* MgZnGe2P4 in I-4: r2SCANh atomic volume 20.9 Å^3/atom
* barium phosphide (BaP4) in I-4m2: r2SCAN+rVV10 total magnetic moment per atom 0.00 μB/atom